compound & symmetry & method & lattice constant a [Å] & lattice constant c [Å] \\
\hline
trigonal Ag2CrF6 & P-3m1 & PBE+U & 9.826 & 4.763 \\